First-principles data

[r²SCAN] ScPd2In3 [Pmc21]: colour CIELAB (L*) = 84, colour CIELAB (a*) = 0.00, colour CIELAB (b*) = 2, colour CIELAB (C*) = 2
[r²SCAN] BaPdZnSn2 [P4/nmm]: interband ε2 (3 eV) = 11, interband ε2 (5 eV) = 6.3
[r²SCAN] SrMg3(CO3)4 [R32]: quadrupole coupling size (Mg) = 1.98 MHz, highest NQR line (Mg) = 0.591 MHz
[r²SCAN] TiTa [P21/m]: magnetisation = 0.013 T, spin polarisation at Fermi level = 7 %